polar orthorhombic (Pca21) ZrO2 with La on 6.25% of the cation sites and compensating vacancies on 1.56% of the O sites, (001) film at -2% biaxial strain, one quasi-random Zr30La2O63 cell, single domain, axis 1 the long one and 3 along the polarization as counted from fluorite by r2SCAN+rVV10 (remark: not checked against measurements; functionals disagree widely) => piezoelectric modulus d33,f of a laterally clamped film along the surface normal -2.61 pm/V
polar o-ZrO₂ with 9.38% of the cations replaced by Ge, fully relaxed (zero stress), one Zr₂₉Ge₃O₆₄ SQS realization, single ferroelectric domain, Voigt axes 1 ∥ long lattice vector and 3 ∥ P counted from fluorite by PBEsol (remark: not checked against measurements) => d33,f (clamped film, along c) -4.92 pm/V
Sc-doped polar orthorhombic HfO₂ (Pca2₁) with Sc on 12.5% of cation sites and charge-compensating vacancies on 3.12% of O sites, one Hf₂₈Sc₄O₆₂ quasi-random supercell as a single-domain (001) film, equibiaxial strain of -2%, Voigt axes set with 1 on the long axis and 3 on the polarization vector counted from the fluorite structure by r2SCAN+rVV10 (remark: not checked against measurements) => piezoelectric modulus d33,f of a laterally clamped film along the surface normal -1.34 pm/V
polar o-HfO₂ with 12.5% of the cations replaced by Ti, one Hf₂₈Ti₄O₆₄ quasi-random supercell as a single-domain (111) film, equibiaxial strain of -2%, Voigt axes set with 1 on the long axis and 3 on the polarization vector counted from the fluorite structure by PBEsol (remark: not checked against measurements) => piezoelectric modulus d33,f of a laterally clamped film along the surface normal -2.37 pm/V
Mg-doped polar orthorhombic Hf₀.₅Zr₀.₅O₂ (Pca2₁) with Mg on 3.12% of cation sites and charge-compensating vacancies on 1.56% of O sites, one Zr₁₆Hf₁₅MgO₆₃ quasi-random supercell as a single-domain (111) film, equibiaxial strain of -1%, Voigt axes set with 1 on the long axis and 3 on the polarization vector counted from the fluorite structure by PBEsol (remark: not checked against measurements) => piezoelectric modulus d33,f of a laterally clamped film along the surface normal -2.42 pm/V
polar orthorhombic (Pca21) Hf0.5Zr0.5O2 with Zn on 3.12% of the cation sites and compensating vacancies on 1.56% of the O sites, (111) film at -2% biaxial strain, one quasi-random Zr16Hf15ZnO63 cell, single domain, axis 1 the long one and 3 along the polarization as counted from fluorite by r2SCAN+rVV10 (remark: not checked against measurements) => piezoelectric modulus d33,f of a laterally clamped film along the surface normal -3.50 pm/V
Zn and Ti co-doped wurtzite AlN (8.33% and 8.33% of cation sites, respectively), (0001) film, εxx = εyy = 0%, single SQS cell (Al₄₀Zn₄Ti₄N₄₈), single ferroelectric domain by r2SCAN+rVV10 (remark: this method missed its lab check) => piezoelectric modulus d33,f of a laterally clamped film along the surface normal 5.24 pm/V
polar orthorhombic (Pca21) HfO2 with Mg on 3.12% of the cation sites and compensating vacancies on 1.56% of the O sites, (001) film at 0% biaxial strain, one quasi-random Hf31MgO63 cell, single domain, axis 1 the long one and 3 along the polarization as counted from fluorite by PBEsol (remark: not checked against measurements) => piezoelectric modulus d33,f of a laterally clamped film along the surface normal -3.11 pm/V